First-principles data

With r2SCAN, we obtain for zinc-blende indium phosphide [F-43m] a high-frequency dielectric constant ε_∞ (r2SCAN) of 9.62. Experimentally, it has an electronic permittivity of 9.61 (zincblende, from oscillator fit, infrared reflectance).